Calculated properties

## TaW₃Co₆ in P1, triclinic
PBEsol results
E_form: -0.03 eV/atom